DFT results

At the learned potential, on a structure that it relaxed and DFT didn't level, the (10-14) surface of HfNbC2 (space group R-3m) shows an adsorption energy of CO predicted by a machine-learned interatomic potential on its own optimized structure, with no DFT optimization of -0.66 eV. At the learned potential, on a structure that it relaxed and DFT didn't level, the (01-11) face of RhAuGa3 (space group P3m1) shows an adsorption energy of CO predicted by a machine-learned interatomic potential on its own optimized structure, with no DFT optimization of -1.14 eV.